{"compound": "Y3C2", "space_group": "R-3m, rhombohedral", "system": "(11-20) facet, 9.0 Å film", "method": "HSE", "computed bandgap [eV]": 0.00}
{"compound": "Ba3CaMg", "space_group": "Cmcm, orthorhombic", "method": "HSEsol", "computed bandgap [eV]": 0.00}
{"compound": "Ca2CdAsSb", "space_group": "Cmc2_1, orthorhombic", "method": "HSE", "computed bandgap [eV]": 1.32}
{"compound": "Sr6Se2Te3S", "space_group": "Cm", "method": "LDA", "computed bandgap [eV]": 1.91}
{"compound": "La2Ni2Zn", "space_group": "Immm, orthorhombic", "system": "(100) facet, 8.6 Å film", "method": "r²SCAN", "computed bandgap [eV]": 0.00}
{"compound": "Cs2TeCl4Br2", "space_group": "I4/mmm, tetragonal", "method": "HSE", "computed bandgap [eV]": 3.08}
{"compound": "Pb4SnTe5", "space_group": "Immm, orthorhombic", "system": "(100) facet, 6.8 Å film", "method": "GGA-PBEsol", "remark": "doubtful", "computed bandgap [eV]": 0.00, "experiment": "Pb0.8Sn0.2Te (alloy, Fm-3m): band gap = 0.21 eV (300 K, p-type, near-surface region, from extrapolation of capacitance curve, electrolyte capacitance-voltage)"}
{"compound": "KCrO2", "space_group": "P6_3/mmc, hexagonal", "system": "(11-20) facet, 6.1 Å film", "method": "HSE", "remark": "not the ground state", "computed bandgap [eV]": 2.01}